Computed values

Within DFT-r2SCAN, orthorhombic Al₉Ga₃Sc₂SiZn in Pmmm, no. 47 is found to have a crystallographic density Dx of 4.04 g/cm^3, a formation energy with respect to competing phases of 58 meV atom⁻¹, a cohesion energy of 3.63 eV atom⁻¹ and a density of states at the Fermi level of 0.37 per eV per atom.
hexagonal Be₁₂La₂MgPd₃ in P6/mmm, no. 191 was studied in DFT-r2SCAN, where its crystallographic density Dx equals 5.27 g/cm^3, its formation energy with respect to competing phases equals 137 meV atom⁻¹, its cohesion energy equals 3.97 eV atom⁻¹ and its density of states at the Fermi level equals 0.45 per eV per atom.
Within DFT-r2SCAN, weberite-type O₇TaY₃ in C222₁, no. 20 is found to have a crystallographic density Dx of 6.35 g/cm^3, a formation energy with respect to competing phases of -13 meV atom⁻¹ and a cohesion energy of 7.35 eV atom⁻¹.
cubic Ga₃GeMg₃NbNi₈ in Pm3̄m, no. 221 was studied in DFT-r2SCAN, where its crystallographic density Dx equals 7.50 g/cm^3, its cohesion energy equals 4.12 eV atom⁻¹ and its density of states at the Fermi level equals 0.623 per eV per atom.
orthorhombic GeTa₃ in Cmcm, no. 63 was studied in DFT-PBEsol, where its crystallographic density Dx equals 14.93 g/cm^3, its formation energy with respect to competing phases equals 111 meV atom⁻¹ and its density of states at the Fermi level equals 0.64 per eV per atom. In the lab, GeTa3 (Fe3P type, I-4) shows a density of 14.83 g/cm³ (X-ray density, X-ray powder diffraction).
monoclinic Cd₂SSe₃ in Pc, no. 7 was studied in r²SCAN+rVV10, where its crystallographic density Dx equals 5.81 g/cm^3, its formation energy with respect to competing phases equals 38 meV atom⁻¹ and its cohesion energy equals 2.77 eV atom⁻¹.
Within r²SCAN+rVV10, monoclinic Ga₂InSb₃ in Cc, no. 9 is found to have a crystallographic density Dx of 5.65 g/cm^3, a formation energy with respect to competing phases of 7 meV atom⁻¹ and a cohesion energy of 3.05 eV atom⁻¹.
monoclinic As₂Ge₂S₇ in Pc, no. 7 was studied in DFT-r2SCAN, where its crystallographic density Dx equals 2.60 g/cm^3, its formation energy with respect to competing phases equals 37 meV atom⁻¹ and its cohesion energy equals 3.37 eV atom⁻¹.
Within rev-vdW-DF2, orthorhombic ClISn in Pmn2₁, no. 31 is found to have a crystallographic density Dx of 4.66 g/cm^3 and a formation energy with respect to competing phases of 37 meV atom⁻¹.
Within r²SCAN+U, orthorhombic FeKO₂ in Pbca, no. 61 is found to have a crystallographic density Dx of 3.37 g/cm^3 and a formation energy with respect to competing phases of -57 meV atom⁻¹.
Within r²SCAN+U, monoclinic Ag₂NiO₅Te in C2/m, no. 12 is found to have a crystallographic density Dx of 6.41 g/cm^3 and a formation energy with respect to competing phases of 19 meV atom⁻¹.
Within DFT-r2SCAN, monoclinic CaMg₅N₆O₂Ta₂ in Cm, no. 8 (no spin) is found to have a crystallographic density Dx of 6.24 g/cm^3 and a cohesion energy of 5.45 eV atom⁻¹.